compound, symmetry, functional, mean atomic volume [Å3/atom]
Pt6Al3Ge2Si, P21, PBEsol, 15.6
ScHf2Ge4VSe12, P312, r2SCAN+rVV10, 24.9
half-Heusler HfPtGe, -, r2SCAN, 19.2
Cd₂(SH)SBr, P2₁/m, r2SCAN+rVV10, 24.3
Ga₈Ti₇RuO₂₈, P1, HSE06, 12.6
Ag2Ga3AlO6(OH)2, Pm, r2SCAN, 10.1
Ni₄Ga₄Sn, P4/nmm, r2SCAN, 13.5
CrRu₁₂Ge₁₀As, P3, r2SCANh, 14.1